compound & space group & system & theory & depth of N's deepest level [eV] & defect's acceptor level, above the valence-band top [eV] \\
\hline
zirconium tin oxide (ZrSnO3) & P21/c & N dopant on an O site & r2SCAN+rVV10, against HSE06's band edges & 0.18 & 0.18 \\